- BaCrS3 [P63/mmc], (10-10) surface, 17.1 Å film: r2SCAN meta-GGA electronic density of states near the Fermi level (within about 0.2 eV) 0.622 states/eV per atom, spin polarization near the Fermi level 82.71 %, highest spin moment of any atom 2.373 μB
- orthorhombic Ti$_3$Ta [#44], (100) surface plane, film thickness 4.2 Å: SOGGA electronic density of states near the Fermi level (within about 0.2 eV) 1.537 states/eV per atom
- orthorhombic V$_4$NiGa [#65], (100) surface plane, film thickness 3.9 Å: HISS electronic density of states near the Fermi level (within about 0.2 eV) 0.881 states/eV per atom
- rhombohedral Au$_2$AgZn [#166], (11$\bar{2}$0) surface plane, film thickness 4.3 Å: DFT (PBEsol) (remark: doubtful) electronic density of states near the Fermi level (within about 0.2 eV) 0.491 states/eV per atom
- orthorhombic Au$_2$CuSn$_3$ [#63], (110) surface plane, film thickness 8.3 Å: r2SCAN meta-GGA electronic density of states near the Fermi level (within about 0.2 eV) 0.421 states/eV per atom
- tetragonal CaTi$_2$Ir$_2$ [#139], (100) surface plane, film thickness 8.4 Å: DFT (PBEsol) electronic density of states near the Fermi level (within about 0.2 eV) 1.021 states/eV per atom
- tetragonal Ru$_2$NiCuAl$_4$ [#107], (100) surface plane, film thickness 10.0 Å: HSE06 hybrid DFT electronic density of states near the Fermi level (within about 0.2 eV) 0.386 states/eV per atom
- Sr2TcO4 [I4/mmm]: r2SCAN meta-GGA electronic density of states near the Fermi level (within about 0.2 eV) 0.308 states/eV per atom
- rhombohedral Ga$_4$BP$_4$Sb [#160]: r2SCAN meta-GGA electronic density of states near the Fermi level (within about 0.2 eV) 0.084 states/eV per atom
- Cu3Au-type Pt$_3$Sn, (311) surface plane, film thickness 6.0 Å: DFT (PBEsol) electronic density of states near the Fermi level (within about 0.2 eV) 0.686 states/eV per atom
- orthorhombic CrGe$_2$ [#62], (001) surface plane, film thickness 4.1 Å: HSE12 electronic density of states near the Fermi level (within about 0.2 eV) 0.398 states/eV per atom, spin polarization near the Fermi level 3.31 %, highest spin moment of any atom 3.681 μB
- orthorhombic YbAuIn$_2$ [#63]: HSE06 hybrid DFT electronic density of states near the Fermi level (within about 0.2 eV) 0.288 states/eV per atom
- LaCuAuGe2 [I-4m2], (100) surface, 6.4 Å film: HSE06 hybrid DFT electronic density of states near the Fermi level (within about 0.2 eV) 0.413 states/eV per atom
- tetragonal Mg$_4$AgCu [#97], (100) surface plane, film thickness 16.2 Å: DFT (PBEsol) electronic density of states near the Fermi level (within about 0.2 eV) 0.399 states/eV per atom
- orthorhombic Fe$_6$PdNi$_5$ [#65], (010) surface plane, film thickness 5.3 Å: DFT (PBEsol) electronic density of states near the Fermi level (within about 0.2 eV) 0.956 states/eV per atom, spin polarization near the Fermi level -67.22 %, highest spin moment of any atom 2.977 μB
- tetragonal SrVCoP$_2$ [#119], (100) surface plane, film thickness 7.6 Å: vdW-DF-cx electronic density of states near the Fermi level (within about 0.2 eV) 0.656 states/eV per atom, spin polarization near the Fermi level 29.94 %, highest spin moment of any atom 1.229 μB
- tetragonal WRu$_4$Al$_3$ [#139]: DFT (PBEsol) electronic density of states near the Fermi level (within about 0.2 eV) 0.342 states/eV per atom, polycrystalline shear modulus in the Voigt-Reuss-Hill approximation 130.7 GPa, Young's modulus E in the Hill approximation 334.1 GPa, elastic stiffness constant C$_{11}$ 431.8 GPa, elastic stiffness constant C$_{12}$ 161.0 GPa, elastic stiffness constant C$_{13}$ 163.3 GPa
- hexagonal Sc$_6$RuP$_2$ [#189], (10$\bar{1}$0) surface plane, film thickness 12.4 Å: r2SCAN meta-GGA electronic density of states near the Fermi level (within about 0.2 eV) 0.966 states/eV per atom
- monoclinic Ba$_3$Pt$_7$Ga$_2$ [#12], (100) surface plane, film thickness 13.8 Å: HSE06 hybrid DFT electronic density of states near the Fermi level (within about 0.2 eV) 0.288 states/eV per atom
- tetragonal LaRh$_2$B$_2$N [#139], (100) surface plane, film thickness 5.8 Å: DFT (PBEsol) electronic density of states near the Fermi level (within about 0.2 eV) 0.360 states/eV per atom
- Y$_2$PtIn, thin (110)-oriented layer, approximately 10 Å thick, indexed in the unit cell of the ordered structure: DFT (PBEsol) electronic density of states near the Fermi level (within about 0.2 eV) 0.677 states/eV per atom
- tetragonal CaPd$_2$In$_7$ [#139]: HSE06 hybrid DFT electronic density of states near the Fermi level (within about 0.2 eV) 0.310 states/eV per atom
- tetragonal MnPdP [#129], (100) surface plane, film thickness 3.6 Å: HSE12s (remark: doubtful) electronic density of states near the Fermi level (within about 0.2 eV) 0.156 states/eV per atom
- tetragonal TaRh [#123], (101) surface plane, film thickness 4.6 Å: HSE06 hybrid DFT electronic density of states near the Fermi level (within about 0.2 eV) 0.947 states/eV per atom
- LaScPd2Ga2 [P-3m1], (10-10) surface, 11.5 Å film: r2SCAN meta-GGA (remark: doubtful) electronic density of states near the Fermi level (within about 0.2 eV) 0.748 states/eV per atom
- NbIrIn [P-62m]: HSE06 hybrid DFT electronic density of states near the Fermi level (within about 0.2 eV) 0.310 states/eV per atom
- tetragonal Ti$_2$Ni$_2$Al [#127], (100) surface plane, film thickness 10.1 Å: vdW-DF-cx electronic density of states near the Fermi level (within about 0.2 eV) 0.984 states/eV per atom
- Pt$_4$In, thin (100)-oriented layer, thickness ≈ 9 Å, indexed as {310} in the underlying cubic cell: TM electronic density of states near the Fermi level (within about 0.2 eV) 0.857 states/eV per atom
- orthorhombic Pt$_3$Sb$_2$ [#72], (110) surface plane, film thickness 11.1 Å: DFT (PBEsol) electronic density of states near the Fermi level (within about 0.2 eV) 0.469 states/eV per atom
- tetragonal Y$_2$Rh$_2$Au [#127]: HSE06 hybrid DFT electronic density of states near the Fermi level (within about 0.2 eV) 0.399 states/eV per atom
- monoclinic Sc$_2$Te [#12], (100) surface plane, film thickness 7.5 Å: DFT (PBEsol) electronic density of states near the Fermi level (within about 0.2 eV) 1.360 states/eV per atom
- trigonal TaFeTe$_2$ [#156], freestanding sheet, layer count 2: TASK electronic density of states near the Fermi level (within about 0.2 eV) 0.255 states/eV per atom, spin polarization near the Fermi level -99.80 %, highest spin moment of any atom 2.015 μB